First-principles data

Task: estimate the HSE06 + spin-orbit coupling result for hole transport in monoclinic CsNa2Cl3·2H2O (#15).
Answer: Seebeck coefficient at 300 K (doping 1e+18 per cm³) 742 μV/K, Seebeck coefficient at 300 K (doping 1e+19 per cm³) 543 μV/K, Seebeck coefficient at 300 K (doping 1e+20 per cm³) 344 μV/K and Seebeck coefficient at 300 K (doping 1e+21 per cm³) 135 μV/K